DFT results

compound; symmetry; case; theory; result
VAg₈; I4/mmm; spins alternating (101) planes; DFT-PBEsol; volume 16.6 Å³ per atom
Ge₅Si₃C₆; Cm; -1% biaxial strain in the (001) plane; PET-OMat-S (machine-learned potential); volume 12.9 Å³ per atom
B2 NpSe; -; -; MS1; formation energy -0.59 eV per atom
COS; R3m; at 4.5 GPa; HSE06+D3; lowest optical phonon at the zone centre (negative if imaginary) 159.2 cm⁻¹
Sr₂AlNbO₆; P4/mmm; P4/mmm order with 67% unlike pairs; DFT-PBEsol; volume 11.8 Å³ per atom
FeCoPt₂Ni₂; P-6m2; at 4 GPa; DFT-PBEsol; calculated band gap 0.00 eV
RbY₂TlSe₄; P-6m2; -1% biaxial strain in the (11-20) plane; DFT-HSE06; volume 29.5 Å³ per atom
NiAgRh5; R3m; -; DFT-PBEsol; "density of states within about 0.2 eV of the Fermi level 1.302 states/eV per atom; spin polarisation near the Fermi level -6.66 %; largest spin moment on one atom 0.391 μB"
Mg₄LaZn; Pmma; -; DFT-r2SCAN; density of states within about 0.4 eV of the Fermi level 0.493 states/eV per atom
TiW5; C2/m; -; DFT-HSE06; calculated band gap 0.00 eV
Rb₂InBiI₆; R3; -; DFT-HSE06; volume 49.7 Å³ per atom
Sc₆PAs₅; C2/m; -; DFT-r2SCAN; volume 20.3 Å³ per atom